Computed values

1. low-density non-crystalline InGaZnO4 (mass density 4.75 g/cm³), O atom (neighbours Ga at 1.81 Å (which has 4 O), Ga at 1.85 Å (4 O), Zn at 1.96 Å (4 O)), defect-free, melt-quenched sample 5, broadened by 1 eV, energy scale aligned to the experimental peak of ZnO: r²SCAN with half a core hole (remark: such values missed their lab check; a learned potential made the glass) O K-edge onset energy (σ = 0.25 Mb) 532.94 eV, O K-edge absorption centroid position in the 528–548 eV window 539.29 eV, E_peak (O K-edge XAS, peak 1 of 2) 536.1 eV, photon energy of O K-edge absorption peak 2 of 2 538.0 eV
2. amorphous In-Zn-O with In:Zn = 5:1, O atom (neighbours Zn at 1.89 Å (which has 4 O), In at 2.13 Å (6 O), In at 2.19 Å (6 O), In at 2.23 Å (5 O)), defect-free, melt-quenched sample 5, broadened by 1 eV, energy scale aligned to the experimental peak of ZnO: r²SCAN with half a core hole (remark: such values missed their lab check; a learned potential made the glass) O K-edge onset energy (σ = 0.25 Mb) 531.66 eV, O K-edge absorption centroid position in the 528–548 eV window 538.82 eV, E_peak (O K-edge XAS, peak 1 of 2) 534.7 eV, photon energy of O K-edge absorption peak 2 of 2 539.3 eV
3. amorphous indium gallium zinc oxide with an atomic ratio of In:Ga:Zn = 2:3:1, O atom (neighbours Ga at 1.81 Å (which has 5 O), Ga at 1.83 Å (5 O), In at 2.09 Å (6 O)), defect-free, melt-quenched sample 6, broadened by 1 eV, energy scale aligned to the experimental peak of ZnO: r²SCAN with half a core hole (remark: such values missed their lab check; a learned potential made the glass) O K-edge onset energy (σ = 0.25 Mb) 532.34 eV, O K-edge absorption centroid position in the 528–548 eV window 539.77 eV, E_peak (O K-edge XAS, peak 1 of 3) 534.4 eV, photon energy of O K-edge absorption peak 2 of 3 539.5 eV, hν at O K-edge XAS peak 3 of 3 542.9 eV
4. amorphous Ga-Zn-O with Ga:Zn = 1:1, O atom (neighbours Ga at 1.84 Å (which has 4 O), Ga at 1.86 Å (4 O), Zn at 1.95 Å (4 O)), defect-free, quenched sample 8, rearranged to a lower-energy structure, broadened by 1 eV, energy axis aligned to the experimental ZnO peak: r²SCAN with half a core hole (remark: such values missed their lab check; a learned potential made the glass) O K-edge onset energy (σ = 0.25 Mb) 532.72 eV, O K-edge absorption centroid position in the 528–548 eV window 539.14 eV, E_peak (O K-edge XAS, peak 1 of 3) 535.5 eV, photon energy of O K-edge absorption peak 2 of 3 537.7 eV, hν at O K-edge XAS peak 3 of 3 546.8 eV
5. amorphous In-Ga-Zn oxide (In:Ga:Zn = 3:2:1), O atom (neighbours Ga at 1.86 Å (which has 4 O), In at 2.14 Å (5 O), In at 2.17 Å (5 O); 2.06 Å from the defect) at an O vacancy (charge +2; the missing O was bonded to 3 In; nearest metals In at 2.0 Å, In at 2.3 Å, In at 2.4 Å, Ga at 3.1 Å and Ga at 3.4 Å), 1 eV broadening, energy scale calibrated to ZnO's measured peak: LAK with a full core hole on r²SCAN geometries (remark: such values missed their lab check; a learned potential made the glass) O K-edge onset energy (σ = 0.25 Mb) 531.59 eV, O K-edge absorption centroid position in the 528–548 eV window 538.41 eV, E_peak (O K-edge XAS, peak 1 of 3) 533.7 eV, photon energy of O K-edge absorption peak 2 of 3 539.6 eV, hν at O K-edge XAS peak 3 of 3 542.4 eV
6. amorphous indium gallium zinc oxide with an atomic ratio of In:Ga:Zn = 3:1:1, O atom (of a hydroxyl; neighbours Zn at 1.98 Å (which has 4 O), In at 2.10 Å (5 O); H at 0.973 Å; 0.97 Å from the defect) at interstitial H (charge +1; as a hydroxyl; nearest metals Zn at 2.4 Å, In at 2.6 Å, In at 2.7 Å, In at 2.8 Å and In at 3.4 Å), spectral broadening 1 eV, measured ZnO peak used as the energy calibration standard: LAK with a full core hole on r²SCAN geometries (remark: such values missed their lab check; a learned potential made the glass) O K-edge onset energy (σ = 0.25 Mb) 533.48 eV, O K-edge absorption centroid position in the 528–548 eV window 539.22 eV, energy of the absorption maximum in the single-peaked O K-edge spectrum 536.3 eV
7. amorphous In-Zn-O with In:Zn = 1:2, O atom (neighbours Zn at 2.05 Å (which has 5 O), Zn at 2.08 Å (4 O), Zn at 2.09 Å (4 O), Zn at 2.11 Å (5 O), Zn at 2.36 Å (6 O)), defect-free, melt-quenched sample 3, broadened by 1 eV, energy scale aligned to the experimental peak of ZnO: r²SCAN with half a core hole (remark: such values missed their lab check; a learned potential made the glass) O K-edge onset energy (σ = 0.25 Mb) 531.65 eV, O K-edge absorption centroid position in the 528–548 eV window 538.39 eV, E_peak (O K-edge XAS, peak 1 of 3) 534.0 eV, photon energy of O K-edge absorption peak 2 of 3 539.8 eV, hν at O K-edge XAS peak 3 of 3 546.1 eV
8. amorphous In-Ga-O with In:Ga = 1:5, O atom (neighbours Ga at 1.82 Å (which has 4 O), Ga at 1.89 Å (5 O), Ga at 1.97 Å (6 O)), defect-free, melt-quenched sample 7, broadened by 1 eV, energy scale aligned to the experimental peak of ZnO: LAK with a full core hole on r²SCAN geometries (remark: such values missed their lab check; a learned potential made the glass) O K-edge onset energy (σ = 0.25 Mb) 532.36 eV, O K-edge absorption centroid position in the 528–548 eV window 539.07 eV, E_peak (O K-edge XAS, peak 1 of 4) 534.5 eV, photon energy of O K-edge absorption peak 2 of 4 536.3 eV, hν at O K-edge XAS peak 3 of 4 539.6 eV, O K-edge XANES peak energy (peak 4 of 4) 544.5 eV
9. amorphous In-Ga oxide (In:Ga = 1:1), O atom (neighbours Ga at 1.83 Å (which has 4 O), In at 2.08 Å (5 O), In at 2.22 Å (6 O)), defect-free, quenched sample 5, 1 eV broadening, energy scale calibrated to ZnO's measured peak: r²SCAN with half a core hole (remark: such values missed their lab check; a learned potential made the glass) O K-edge onset energy (σ = 0.25 Mb) 531.63 eV, O K-edge absorption centroid position in the 528–548 eV window 538.81 eV, E_peak (O K-edge XAS, peak 1 of 5) 533.1 eV, photon energy of O K-edge absorption peak 2 of 5 534.4 eV, hν at O K-edge XAS peak 3 of 5 536.3 eV, O K-edge XANES peak energy (peak 4 of 5) 539.1 eV
10. amorphous indium gallium zinc oxide with an atomic ratio of In:Ga:Zn = 1:1:4, O atom (neighbours Zn at 1.84 Å (which has 3 O), Zn at 1.96 Å (5 O), In at 2.13 Å (5 O)), defect-free, melt-quenched sample 5, broadened by 1 eV, energy scale aligned to the experimental peak of ZnO: r²SCAN with a full core hole (remark: such values missed their lab check; a learned potential made the glass) O K-edge onset energy (σ = 0.25 Mb) 531.39 eV, O K-edge absorption centroid position in the 528–548 eV window 538.22 eV, E_peak (O K-edge XAS, peak 1 of 3) 533.7 eV, photon energy of O K-edge absorption peak 2 of 3 538.0 eV, hν at O K-edge XAS peak 3 of 3 543.6 eV
11. amorphous In-Ga-Zn oxide (In:Ga:Zn = 1:4:1), O atom (neighbours Ga at 1.85 Å (which has 4 O), Zn at 2.01 Å (4 O), In at 2.13 Å (6 O), Zn at 2.28 Å (4 O)), defect-free, quenched sample 1, 1 eV broadening, energy scale calibrated to ZnO's measured peak: r²SCAN with a full core hole (remark: such values missed their lab check; a learned potential made the glass) O K-edge onset energy (σ = 0.25 Mb) 532.28 eV, O K-edge absorption centroid position in the 528–548 eV window 538.66 eV, E_peak (O K-edge XAS, peak 1 of 3) 533.9 eV, photon energy of O K-edge absorption peak 2 of 3 536.1 eV, hν at O K-edge XAS peak 3 of 3 540.7 eV
12. amorphous Ga-Zn-O with Ga:Zn = 2:1, O atom (neighbours Ga at 1.84 Å (which has 4 O), Ga at 1.85 Å (4 O), Ga at 2.00 Å (5 O)), defect-free, melt-quenched sample 8, broadened by 1 eV, energy scale aligned to the experimental peak of ZnO: r²SCAN with half a core hole (remark: such values missed their lab check; a learned potential made the glass) O K-edge onset energy (σ = 0.25 Mb) 532.95 eV, O K-edge absorption centroid position in the 528–548 eV window 539.36 eV, E_peak (O K-edge XAS, peak 1 of 3) 535.2 eV, photon energy of O K-edge absorption peak 2 of 3 538.5 eV, hν at O K-edge XAS peak 3 of 3 546.8 eV
13. amorphous In-Zn oxide (In:Zn = 1:5), O atom (neighbours Zn at 1.94 Å (which has 4 O), Zn at 1.97 Å (5 O), Zn at 2.10 Å (5 O), In at 2.12 Å (6 O)), defect-free, quenched sample 2, 1 eV broadening, energy scale calibrated to ZnO's measured peak: r²SCAN with half a core hole (remark: such values missed their lab check; a learned potential made the glass) O K-edge onset energy (σ = 0.25 Mb) 532.07 eV, O K-edge absorption centroid position in the 528–548 eV window 538.73 eV, energy of the absorption maximum in the single-peaked O K-edge spectrum 536.5 eV
14. amorphous In-Ga oxide (In:Ga = 2:1), O atom (neighbours Ga at 1.90 Å (which has 6 O), Ga at 1.93 Å (5 O), In at 2.06 Å (6 O)), defect-free, quenched sample 2, 1 eV broadening, energy scale calibrated to ZnO's measured peak: LAK with a full core hole on r²SCAN geometries (remark: such values missed their lab check; a learned potential made the glass) O K-edge onset energy (σ = 0.25 Mb) 532.17 eV, O K-edge absorption centroid position in the 528–548 eV window 539.05 eV, E_peak (O K-edge XAS, peak 1 of 3) 534.3 eV, photon energy of O K-edge absorption peak 2 of 3 538.0 eV, hν at O K-edge XAS peak 3 of 3 541.5 eV
15. amorphous Ga-Zn oxide (Ga:Zn = 1:5), O atom (neighbours Ga at 1.85 Å (which has 4 O), Zn at 1.93 Å (4 O), Zn at 1.96 Å (4 O); 3.1 Å from the defect) at an O vacancy (charge 0; the missing O was bonded to 4 Zn; nearest metals Zn at 1.6 Å, Zn at 1.7 Å, Zn at 1.9 Å, Zn at 2.4 Å and Zn at 3.1 Å), 1 eV broadening, energy scale calibrated to ZnO's measured peak: r²SCAN with a full core hole (remark: such values missed their lab check; a learned potential made the glass) O K-edge onset energy (σ = 0.25 Mb) 532.23 eV, O K-edge absorption centroid position in the 528–548 eV window 538.58 eV, E_peak (O K-edge XAS, peak 1 of 2) 534.7 eV, photon energy of O K-edge absorption peak 2 of 2 545.7 eV
16. amorphous In-Zn-O with In:Zn = 1:3, O atom (neighbours Zn at 1.94 Å (which has 3 O), Zn at 2.01 Å (4 O), Zn at 2.02 Å (4 O), Zn at 2.15 Å (4 O); 1.52 Å from the defect) at an O vacancy (charge +2; the missing O was bonded to 4 Zn; nearest metals Zn at 1.8 Å, Zn at 1.9 Å, Zn at 2.0 Å, Zn at 2.1 Å and Zn at 3.0 Å), spectral broadening 1 eV, measured ZnO peak used as the energy calibration standard: r²SCAN with a full core hole (remark: such values missed their lab check; a learned potential made the glass) O K-edge onset energy (σ = 0.25 Mb) 531.76 eV, O K-edge absorption centroid position in the 528–548 eV window 538.43 eV, E_peak (O K-edge XAS, peak 1 of 3) 533.5 eV, photon energy of O K-edge absorption peak 2 of 3 536.1 eV, hν at O K-edge XAS peak 3 of 3 543.2 eV
17. amorphous indium gallium zinc oxide with an atomic ratio of In:Ga:Zn = 2:1:1, O atom (neighbours In at 2.03 Å (which has 5 O), In at 2.10 Å (6 O), In at 2.12 Å (6 O)), defect-free, melt-quenched sample 6, broadened by 1 eV, energy scale aligned to the experimental peak of ZnO: r²SCAN with a full core hole (remark: such values missed their lab check; a learned potential made the glass) O K-edge onset energy (σ = 0.25 Mb) 531.44 eV, O K-edge absorption centroid position in the 528–548 eV window 538.45 eV, E_peak (O K-edge XAS, peak 1 of 3) 533.6 eV, photon energy of O K-edge absorption peak 2 of 3 538.6 eV, hν at O K-edge XAS peak 3 of 3 545.2 eV
18. amorphous In2O3, O atom (neighbours In at 2.17 Å (which has 6 O), In at 2.18 Å (6 O), In at 2.29 Å (6 O), In at 2.37 Å (6 O)), defect-free, quenched sample 5, 1 eV broadening, energy scale calibrated to ZnO's measured peak: r²SCAN with a full core hole (remark: such values missed their lab check; a learned potential made the glass) O K-edge onset energy (σ = 0.25 Mb) 531.06 eV, O K-edge absorption centroid position in the 528–548 eV window 538.07 eV, E_peak (O K-edge XAS, peak 1 of 2) 532.9 eV, photon energy of O K-edge absorption peak 2 of 2 537.7 eV
19. amorphous indium gallium zinc oxide with an atomic ratio of In:Ga:Zn = 3:1:2, O atom (neighbours In at 2.12 Å (which has 5 O), Zn at 2.15 Å (4 O), In at 2.17 Å (6 O), In at 2.29 Å (6 O)), defect-free, melt-quenched sample 6, broadened by 1 eV, energy scale aligned to the experimental peak of ZnO: r²SCAN with a full core hole (remark: such values missed their lab check; a learned potential made the glass) O K-edge onset energy (σ = 0.25 Mb) 531.51 eV, O K-edge absorption centroid position in the 528–548 eV window 538.15 eV, E_peak (O K-edge XAS, peak 1 of 2) 532.9 eV, photon energy of O K-edge absorption peak 2 of 2 539.3 eV
20. amorphous Ga-Zn-O with Ga:Zn = 1:2, O atom (neighbours Zn at 1.94 Å (which has 4 O), Zn at 1.95 Å (4 O), Zn at 1.96 Å (4 O), Zn at 2.10 Å (5 O)), defect-free, melt-quenched sample 3, broadened by 1 eV, energy scale aligned to the experimental peak of ZnO: r²SCAN with half a core hole (remark: such values missed their lab check; a learned potential made the glass) O K-edge onset energy (σ = 0.25 Mb) 531.87 eV, O K-edge absorption centroid position in the 528–548 eV window 538.83 eV, E_peak (O K-edge XAS, peak 1 of 2) 537.0 eV, photon energy of O K-edge absorption peak 2 of 2 545.6 eV
21. amorphous indium gallium zinc oxide with an atomic ratio of In:Ga:Zn = 5:1:6, O atom (neighbours Zn at 1.92 Å (which has 4 O), In at 2.12 Å (6 O), Zn at 2.16 Å (5 O), In at 2.16 Å (5 O)), defect-free, melt-quenched sample 7, broadened by 1 eV, energy scale aligned to the experimental peak of ZnO: r²SCAN with a full core hole (remark: such values missed their lab check; a learned potential made the glass) O K-edge onset energy (σ = 0.25 Mb) 531.59 eV, O K-edge absorption centroid position in the 528–548 eV window 538.76 eV, E_peak (O K-edge XAS, peak 1 of 3) 533.3 eV, photon energy of O K-edge absorption peak 2 of 3 538.9 eV, hν at O K-edge XAS peak 3 of 3 544.6 eV
22. amorphous In-Zn-O with In:Zn = 2:1, O atom (neighbours Zn at 2.04 Å (which has 4 O), In at 2.11 Å (5 O), In at 2.20 Å (6 O), In at 2.57 Å (6 O)), defect-free, melt-quenched sample 2, broadened by 1 eV, energy scale aligned to the experimental peak of ZnO: r²SCAN with a full core hole (remark: such values missed their lab check; a learned potential made the glass) O K-edge onset energy (σ = 0.25 Mb) 531.24 eV, O K-edge absorption centroid position in the 528–548 eV window 537.93 eV, E_peak (O K-edge XAS, peak 1 of 2) 533.0 eV, photon energy of O K-edge absorption peak 2 of 2 537.5 eV
23. amorphous indium gallium zinc oxide with an atomic ratio of In:Ga:Zn = 1:2:1, O atom (neighbours Ga at 1.80 Å (which has 4 O), Zn at 1.90 Å (4 O), Zn at 1.93 Å (4 O)), defect-free, melt-quenched sample 6, broadened by 1 eV, energy scale aligned to the experimental peak of ZnO: LAK with a full core hole on r²SCAN geometries (remark: such values missed their lab check; a learned potential made the glass) O K-edge onset energy (σ = 0.25 Mb) 532.12 eV, O K-edge absorption centroid position in the 528–548 eV window 538.51 eV, E_peak (O K-edge XAS, peak 1 of 2) 534.7 eV, photon energy of O K-edge absorption peak 2 of 2 538.0 eV
24. amorphous Ga-Zn-O with Ga:Zn = 5:1, O atom (neighbours Ga at 1.83 Å (which has 4 O), Ga at 1.87 Å (4 O), Ga at 1.99 Å (5 O)), defect-free, melt-quenched sample 4, broadened by 1 eV, energy scale aligned to the experimental peak of ZnO: r²SCAN with half a core hole (remark: such values missed their lab check; a learned potential made the glass) O K-edge onset energy (σ = 0.25 Mb) 532.65 eV, O K-edge absorption centroid position in the 528–548 eV window 539.40 eV, E_peak (O K-edge XAS, peak 1 of 3) 535.7 eV, photon energy of O K-edge absorption peak 2 of 3 540.6 eV, hν at O K-edge XAS peak 3 of 3 544.5 eV
25. amorphous indium gallium zinc oxide with an atomic ratio of In:Ga:Zn = 1:1:2, O atom (neighbours Zn at 1.89 Å (which has 4 O), Zn at 1.91 Å (4 O), In at 2.13 Å (6 O)), defect-free, melt-quenched sample 8, broadened by 1 eV, energy scale aligned to the experimental peak of ZnO: r²SCAN with a full core hole (remark: such values missed their lab check; a learned potential made the glass) O K-edge onset energy (σ = 0.25 Mb) 531.82 eV, O K-edge absorption centroid position in the 528–548 eV window 538.26 eV, E_peak (O K-edge XAS, peak 1 of 2) 533.7 eV, photon energy of O K-edge absorption peak 2 of 2 537.1 eV
26. amorphous In-Ga-Zn oxide (In:Ga:Zn = 2:2:1), O atom (neighbours Ga at 1.88 Å (which has 4 O), Ga at 1.90 Å (4 O), In at 2.12 Å (6 O)), defect-free, quenched sample 7, 1 eV broadening, energy scale calibrated to ZnO's measured peak: r²SCAN with a full core hole (remark: such values missed their lab check; a learned potential made the glass) O K-edge onset energy (σ = 0.25 Mb) 532.57 eV, O K-edge absorption centroid position in the 528–548 eV window 538.46 eV, E_peak (O K-edge XAS, peak 1 of 3) 534.2 eV, photon energy of O K-edge absorption peak 2 of 3 536.8 eV, hν at O K-edge XAS peak 3 of 3 543.4 eV
27. amorphous indium gallium zinc oxide with an atomic ratio of In:Ga:Zn = 10:1:1, O atom (of a hydroxyl; neighbours Zn at 1.99 Å (which has 5 O), In at 2.25 Å (6 O), In at 2.33 Å (5 O); H at 0.988 Å; 0.99 Å from the defect) at interstitial H (charge +1; as a hydroxyl; nearest metals Zn at 2.5 Å, In at 2.8 Å, In at 2.9 Å, In at 2.9 Å and In at 3.0 Å), spectral broadening 1 eV, measured ZnO peak used as the energy calibration standard: LAK with a full core hole on r²SCAN geometries (remark: such values missed their lab check; a learned potential made the glass) O K-edge onset energy (σ = 0.25 Mb) 533.39 eV, O K-edge absorption centroid position in the 528–548 eV window 539.40 eV, energy of the absorption maximum in the single-peaked O K-edge spectrum 538.6 eV
28. amorphous indium gallium zinc oxide with an atomic ratio of In:Ga:Zn = 1:3:2, O atom (of those within 4 Å) whose 1s level changes most at an O vacancy (charge +2): LAK with a full core hole on r²SCAN geometries (remark: such values missed their lab check; a learned potential made the glass; some sites include a lasting rearrangement of the glass) site-averaged O K-edge XANES onset energy (33 sites, 0.25 Mb cross-section criterion, 1 eV broadening, energy scale aligned with the measured ZnO peak) 532.07 eV, lowest O K-edge XAS onset energy among 33 sites (at a cross section of 0.25 Mb, broadened by 1 eV, aligned to the experimental ZnO peak) 531.05 eV, onset energy E_onset of the O K absorption edge at 0.25 Mb (largest of 33 site values, 1 eV broadening, calibrated against the measured ZnO peak) 533.11 eV, 1σ dispersion in the onset position of the oxygen K absorption edge over 33 sites 0.50 eV
29. amorphous Ga2O3, O atom (neighbours Ga at 1.86 Å (which has 4 O), Ga at 1.88 Å (5 O), Ga at 1.95 Å (5 O)), defect-free, quenched sample 6, 1 eV broadening, energy scale calibrated to ZnO's measured peak: r²SCAN with half a core hole (remark: such values missed their lab check; a learned potential made the glass) O K-edge onset energy (σ = 0.25 Mb) 533.11 eV, O K-edge absorption centroid position in the 528–548 eV window 539.30 eV, E_peak (O K-edge XAS, peak 1 of 2) 538.1 eV, photon energy of O K-edge absorption peak 2 of 2 542.1 eV
30. amorphous indium gallium zinc oxide with an atomic ratio of In:Ga:Zn = 5:1:3, O atom (of a hydroxyl; neighbours In at 2.21 Å (which has 6 O), In at 2.24 Å (5 O), In at 2.37 Å (6 O); H at 0.992 Å; 0.99 Å from the defect) at interstitial H (charge +1; as a hydroxyl; nearest metals Ga at 2.5 Å, In at 2.6 Å, In at 2.6 Å, In at 2.9 Å and In at 3.1 Å), spectral broadening 1 eV, measured ZnO peak used as the energy calibration standard: r²SCAN with half a core hole (remark: such values missed their lab check; a learned potential made the glass) O K-edge onset energy (σ = 0.25 Mb) 532.97 eV, O K-edge absorption centroid position in the 528–548 eV window 539.96 eV, E_peak (O K-edge XAS, peak 1 of 3) 534.9 eV, photon energy of O K-edge absorption peak 2 of 3 540.8 eV, hν at O K-edge XAS peak 3 of 3 546.2 eV
31. amorphous indium gallium zinc oxide with an atomic ratio of In:Ga:Zn = 4:1:1, O atom (neighbours Ga at 1.93 Å (which has 4 O), In at 2.11 Å (5 O), In at 2.13 Å (5 O), In at 2.24 Å (6 O)), defect-free, melt-quenched sample 5, broadened by 1 eV, energy scale aligned to the experimental peak of ZnO: r²SCAN with half a core hole (remark: such values missed their lab check; a learned potential made the glass) O K-edge onset energy (σ = 0.25 Mb) 531.68 eV, O K-edge absorption centroid position in the 528–548 eV window 539.05 eV, E_peak (O K-edge XAS, peak 1 of 5) 534.0 eV, photon energy of O K-edge absorption peak 2 of 5 536.9 eV, hν at O K-edge XAS peak 3 of 5 539.2 eV, O K-edge XANES peak energy (peak 4 of 5) 543.9 eV